DFT results

Q: What does HISS give for interstitial O near the orthorhombic Hf0.5Zr0.5O2(100)/amorphous Al2O3 interface (on the a-Al2O3 side, 4.4 Å from interface 1, bonds to Al: 3 at charge 0, 3 at charge -2) (remark: one site in one model; the defect moves or rebonds away from this site; not converged with the cell's size; its depth differs with its charge; the same calculation in HSE06 missed its lab check)?
A: The transition level above valence band of orthorhombic Hf0.5Zr0.5O2 (0/-2) is 3.19 eV.